PBEsol gives CuLiClBr (Pm) (SL with (m, n) = (2, 2)) an average nearest-neighbor distance around Cu (CN = 4) of 2.371 Å and an average nearest-neighbor distance around Li (CN = 4) of 2.414 Å.